Computed values

| Formula | Symmetry | System | Theory | Remark | Result |
|---|---|---|---|---|---|
| Li2Mn3NbO8 | C2/m | neutral Li vacancy, 28-atom cell | PBE | - | mean outward shift of the defect site's first shell of neighbours 0.051 Å; largest shift of a host atom 0.291 Å |
| AlMo3 (010) | No. 71 | 6.6-Å-thick slab | EAM (force field) | - | surface energy 1.69 J/m2 |
| MoHfN2 | No. 143 | neutral V_Mo (3-fold site), 36-atom supercell, referenced to the pure elements | PET-OMat-S (machine-learned potential) | - | formation energy 2.02 eV |
| cinnabar-type mercury selenide (10-10) | No. 152 | 13.5-Å-thick slab | r2SCAN+rVV10 | doubtful: it includes the strain energy of another functional's geometry | surface energy 0.46 J/m2 |